Simulation summary

Within r²SCAN with HSE06 band edges, a Li interstitial in Li₆NBr₃ in Ibca is found to have a (+/0) CTL above the VBM of 3.40 eV and a (+/0) CTL below the CBM of 0.08 eV.

Sn on C's site in Si2(CN2)N2 in Aea2 was studied in DD-RSH-CAM, where its FWHM at room temperature of the luminescence from electron capture by a centre of charge 0 equals 0.80 eV.

Within r²SCAN on a learned potential's paths, V_{Sr} migration in strontium bismuth oxide SrBiO₃ in P2₁/c (ion charge: 2, path: the easiest) is found to have a diffusion energy barrier of 2.09 eV.

Within r²SCAN with HSE06 band edges, a Be-site vacancy in mercury beryllium selenide HgBeSe₂ in I4̄2d is found to have a zero-phonon line energy E_ZPL for capture of an electron by the defect with charge 0 of 1.03 eV, a relaxation energy for electron capture in charge state 0 of 1.44 eV, an average vibrational quantum for electron capture by a centre of charge 0 of 15 meV, a lower bound on the Huang–Rhys factor S for electron capture in charge state 0 of 93.7 and a classical barrier for nonradiative electron capture in the 0 charge state of 0.03 eV.

An oxygen–yttrium divacancy in bixbyite yttrium oxide was studied in PBE0 (remark: the host may rearrange around v_O–v_Y(+2)), where its (2+/-) CTL above the VBM equals 1.75 eV.

The (01-1) surface of ZnMoO4 in P-1 (ending in O over 2 O) was studied in r²SCAN, where its outward displacement of the outermost O atoms relative to the slab centre equals -0.04 Å.

A C dopant on a B site next to a B-site vacancy in c-boron nitride was studied in HSE06, where its binding energy of the complex for p-type limit, E_F = E_v (isolated defects minus complex) equals -0.07 eV, its binding energy of the complex for E_F = E_v + E_g/2 (isolated defects minus complex) equals 1.87 eV and its binding energy of the complex for neutral defects (isolated defects minus complex) equals 4.34 eV.

The (101) surface plane of terbium ruthenium boride TbRuB₂ in Pnma (Tb₂Ru termination above 2 B) was studied in r²SCAN, where its WF equals 2.45 eV.

Within r²SCAN with HSE06 band edges, an interstitial H atom in AlSiP₃ in Pnma (in the growth that favours it most) is found to have a formation energy for E_F in the middle of the band gap of 1.40 eV.

Within HSE06, a Sc dopant on a Ga site next to a Sc dopant on a Ga site in alpha-gallium nitride is found to have a binding energy of the complex for (Sc_{Ga}-Sc_{Ga})⁰ formed from Sc_{Ga}⁰ + Sc_{Ga}⁰ (isolated defects minus complex) of 0.01 eV.

An O dopant on a S site next to a S-site vacancy in tungstenite (tungsten disulfide) in P6₃/mmc was studied in r²SCAN, where its E_rel (lowest found at r = 4.44 Å, q = 0, zero at the nearest pair) equals 0.13 eV and its E_rel (lowest found at r = 4.74 Å, q = 0, zero at the nearest pair) equals 0.04 eV.

A P-site vacancy in ZnGeAsP in Cc was studied in HSE06, where its (+/0) CTL above the VBM equals 0.51 eV, its (+/0) CTL below the CBM equals 1.10 eV, its (0/-) CTL above the VBM equals 0.79 eV, its (0/-) CTL below the CBM equals 0.82 eV, its (-/3-) CTL above the VBM equals 1.60 eV and its (-/3-) CTL below the CBM equals 0.01 eV.

the yttrium iron oxide Y₂Fe₂O₇ in Fd3̄m was studied in r²SCAN+U, where its Fe–O nearest-neighbor distance equals 1.95 Å and its Y–O nearest-neighbor distance equals 2.17 Å.

The (112̄0) surface plane of SrTiSi₃O₉ in P6̄c2 (O termination above half a layer of Si₂O₆, Si and 2 O, from the bulk band edges) was studied in HSE06, where its valence band maximum below the vacuum level equals 10.60 eV.

ordered RbZnAs₀.₅P₀.₅ in P6̄m2 was studied in r²SCAN+rVV10 with HSE06 band edges, where its p-type doping limit above the VBM equals -0.95 eV and its n-type doping limit below the CBM equals -0.61 eV.

Within r²SCAN+rVV10, the (001) surface of C4H4CdN4O6 in P21/c (ending in H (out of HO) over H (out of HN), N, C, N, CH (out of CHO), C, H, C, C, H, C, CHO, N, O, C, N, HN, HO, O, N, Cd, O, 2 O, O, Cd, N, O, HO, HN, N, C, O, N and CHO, from the bulk band edges) is found to have a valence band maximum below the vacuum level of 6.59 eV.

The (101̄4) surface plane of titanium niobium carbide TiNbC₂ in R3̄m (TiNbC₂ termination above TiNbC₂) was studied in r²SCAN, where its surface energy equals 1.61 J/m².

The (101̄1) surface plane of NiFe(PO₄)₂ in R3 (O termination above O, PO (out of PO₂) and O and, on the other side, O (out of PO₂) termination above Ni, O and PO) was studied in r²SCAN, where its surface energy γ̄ (mean of top and bottom surfaces) equals 1.09 J/m² and its mean direction-averaged surface stress (tensile positive) equals 0.8 N/m.

Within HSE06, V on Zr's site in BaZr(BO3)2 in R-3 is found to have a (+/0) CTL above the VBM of 1.41 eV, a (+/0) CTL below the CBM of 4.65 eV, a (0/-) CTL above the VBM of 2.77 eV, a (0/-) CTL below the CBM of 3.29 eV, a (-/2-) CTL above the VBM of 4.81 eV and a (-/2-) CTL below the CBM of 1.24 eV.

Within r²SCAN, a C dopant on an Al site next to a C dopant on an Al site in corundum (alumina) (remark: C_Al–C_Al(-6) may not be converged) is found to have a metastable (5-/6-) CTL above the VBM of 5.52 eV.

An interstitial Cu atom in cubic silver oxide (in equilibrium with the phases into which the crystal would decompose) was studied in r²SCAN with HSE06 band edges, where its formation energy for E_F in the middle of the band gap equals 1.78 eV.

Within r²SCAN with HSE06 band edges, an In dopant on a Sn site in half-Heusler zirconium nickel tin (in the growth that favours it most) is found to have a formation energy E_f of the defect with charge 0 for a Fermi level at the top of the valence band of 0.54 eV and a formation energy E_f of the defect with charge -1 for a Fermi level at the top of the valence band of 0.57 eV.

Si on P's site in α-ZnP2 in P43212 (site 8b at 0.18 0.7 0.44) was studied in DD-RSH-CAM, where its (+/0) CTL above the VBM equals 0.27 eV, its (+/0) CTL below the CBM equals 1.89 eV, its (0/-) CTL above the VBM equals 0.84 eV and its (0/-) CTL below the CBM equals 1.31 eV.

Within r²SCAN, the (001) surface plane of BaTa₂O₆ (barium metatantalate) in Pmma (2 O termination above Ta₂O₂) is found to have a filled surface-state level above E_v of 0.54 eV and a mean of the two principal surface stresses (tension positive) of 2.4 N/m.

An Ag dopant on a Hf site in HfO₂ (hafnium oxide) in Pca2₁ was studied in r²SCAN with HSE06 band edges, where its number of unpaired electrons per defect of charge +1 equals 0.00, its number of unpaired electrons per defect of charge 0 equals 1, its number of unpaired electrons per defect of charge -2 equals 1 and its number of unpaired electrons per defect of charge -3 equals 0.00.

Within r²SCAN+rVV10, the (100) surface of Cd3BeSe4 in P-43m (ending in half a plane of Cd over 2 Se, from the bulk band edges) is found to have an electron affinity (EA) of 4.02 eV.

C on Sb's site in ZnSnSb2 in I-42d was studied in r²SCAN+rVV10 with HSE06 band edges, where its (0/-) CTL above the VBM equals 0.02 eV and its (0/-) CTL below the CBM equals 0.56 eV.

Within r²SCAN, the (110) surface plane of sodium zinc sulfide Na₂ZnS₂ in Ibam (Na termination above S) is found to have an outward displacement of the outermost Na atoms relative to the slab centre of -0.26 Å.

The (101) surface of Sr2YRh4Sn3 in P-4m2 (ending in half a plane of Sr over YRh) was studied in r²SCAN, where its WF equals 2.81 eV.

A Sc-site vacancy in scandium indium selenide ScInSe₂ in R3m was studied in r²SCAN+rVV10 with HSE06 band edges, where its (0/-) CTL above the VBM equals 0.00 eV, its (0/-) CTL below the CBM equals 0.39 eV, its (-/2-) CTL above the VBM equals 0.01 eV, its (-/2-) CTL below the CBM equals 0.39 eV, its (2-/3-) CTL above the VBM equals 0.02 eV and its (2-/3-) CTL below the CBM equals 0.38 eV.

Within r²SCAN, CuMg5O6 in C2/m is found to have a V/N of 9.3 A^3/atom.

Within r²SCAN with HSE06 band edges, an O interstitial in calcium silver oxide CaAg₂O₄ in I4₁/a (in equilibrium with the phases into which the crystal would decompose) is found to have a formation energy E_f of the defect with charge +1 for a Fermi level at the top of the valence band of 1.10 eV and a formation energy E_f of the defect with charge 0 for a Fermi level at the top of the valence band of 1.98 eV.